First-principles data

compound  space group  case  theory  frequency at 50% cumulative lattice thermal conductivity for 100 nm grains [cm^-1]  frequency at 90% cumulative lattice thermal conductivity for 100 nm grains [cm^-1]
Ba4SbAsO  I4mm  temperature: 300 K  r²SCAN+rVV10  48  297
Mo2Te3Se  P3m1  temperature: 300 K  r²SCAN+rVV10  69  113